{"compound": "Mo(110)-(2×1)-O (θ = 1/2, 3-fold hollow sites)", "system": "surface Mo atom (bonded to O and 10 Mo, and to N of the adsorbate; 1.0 Å below the adsorbate-free surface's top heavy atom) beside intact adsorbed Ti(NMe2)4, surface coverage 0.89 nm⁻²", "method": "r2SCAN ΔSCF on r2SCAN+rVV10 geometries", "remark": "its lab check passed, but had no case like this; at best metastable, as a reacted form is lower", "Mo 3d5/2 core-level binding energy (CLBE, Fermi-level reference, aligned to one measured peak) [eV]": 228.21, "ΔBE(Mo 3d5/2) vs. the substrate peak [eV]": 0.31, "Mo 3d5/2 XPS shift due to initial-state effects, measured from the substrate's own peak [eV]": 0.45, "final-state contribution to the Mo 3d5/2 core-level shift relative to the substrate peak [eV]": -0.14}